DFT results

When Zr2Pd2Al in C2/c is calculated with r2SCAN, the Drude plasma frequency is 2.36 eV, the root mean square (RMS) electron velocity on the Fermi surface is 2.23 ×10⁵ m/s, the λ × ρ0 is 21.5 ×10⁻¹⁶ Ω m², the min. plasma freq. is 2.14 eV, the highest plasma frequency ωp in any direction is 2.48 eV and the resistivity scaling figure of merit ρλ for the best axis is 19.1 ×10⁻¹⁶ Ω m².
We ran r2SCAN on Y3Rh2Ga in P4/mmm and found that its unscreened free-carrier plasma energy ħω_p is 4.33 eV, its unscreened plasma energy (minimum over polarisation directions) is 4.08 eV, its lowest-energy plasmon is 12.51 eV, its quasi-static Q_LSPR (−ε1/ε2) at 633 nm is 0.29, its absorptance averaged over the solar spectrum in the opaque limit is 42 % and its T_lum (film thickness 10 nm) is 35 %.